First-principles data

With r2SCAN, we obtain for PdSnF8 in Imm2 a F2 release energy of 1.76 eV per molecule and a relative mass loss Δm/m0 for the first F2 release step of 5.0 %. Calculations on MnScF6 in P4/m, #83 with r2SCAN+U yield a formation energy of -3.48 eV atom⁻¹. In the lab, Pb4SeBr6 (Imm2) shows an optical gap of 1.6 eV (reflection spectra). With HSE06, we obtain for Pb4SeBr6 in Imm2, #44 a calculated lowest direct bandgap of 2.75 eV. With r2SCAN+rVV10, we obtain for TlMn3AlO8 in R-3m, #166 a rigidity modulus of 34 GPa and a Young's modulus of 88 GPa. Calculations on TaVO4 in P21/c, #14 with r2SCAN+rVV10 yield a magnetization M of 0.00 μ_B/atom. Calculations on Ni2Pt3O8 in R-3m, #166 with r2SCAN yield an incompressibility of 104 GPa. Calculations on K2Sr(O2)2 in Ibam, #72 with r2SCAN yield a r2SCAN high-frequency relative permittivity of 2.63. With r2SCAN+rVV10, we obtain for YHBr in R-3m an IP of the freestanding monolayer of 3.28 eV, a vacuum level offset ΔE_vac between the two sides of an isolated layer of 0.00 eV, a calculated band gap shift of the free-standing single layer relative to the bulk of 0.00 eV, an isolated-layer net areal moment density m/A of 0 μB per nm² and an energy of exfoliation of 14.2 meV/Å^2. Calculations on LiAlSe2 in I-42d, #122 with DD-RSH-CAM with spin-orbit coupling yield a calculated DD-RSH-CAM minimum direct gap minus fundamental gap of 0.00 eV. Calculations on Na3LuSb2 in Pn-3m, #224 with r2SCAN yield a magnetization M of 0.00 μ_B/atom. With r2SCAN, we obtain for CsTl4F5 in C2/m, #12 a mean atomic volume of 25.5 Å3/atom. With PBE, we obtain for Cs3NbSe4 in I-43m a magnetization M of 0.00 μ_B/atom. With PBE, we obtain for TiNb4 in I4/mmm, #139 an incompressibility of 154 GPa. Calculations on RbMnCrSe2 in Cccm, #66 with HSE06 yield a calculated lowest direct bandgap of 1.78 eV. In experiments on CaI2 (P-3m1), the band gap is 6.0 eV. Calculations on CaI2 in P-3m1, #164 with HSE06 yield a calculated energy band gap of 4.55 eV. With r2SCAN, we obtain for ordered Ba0.5Ca0.5TcO3 in Pmc21, #26 a calculated density of 6.25 g/cm3, a formation energy ΔEcp relative to the most competing phases of 46 meV atom⁻¹ and an atomization energy per atom of 5.75 eV atom⁻¹.